DFT results

Formula; Case; Method; Einstein wavenumber ν̃_E in the stiffest direction with the remaining atoms held fixed [cm⁻¹]; Einstein-oscillator wavenumber ν̃_E for one atom vibrating along its second-stiffest axis in an otherwise rigid lattice [cm⁻¹]; Einstein-oscillator wavenumber ν̃_E for one atom vibrating along its axis of smallest force constant in an otherwise rigid lattice [cm⁻¹]
AlN; H–vacancy defect pair (H_i–V_N), charge -1, C1 but nearly Cs symmetry, atom: the defect's H, with 3 Al as neighbours; r²SCAN; 2137; 1258; 1110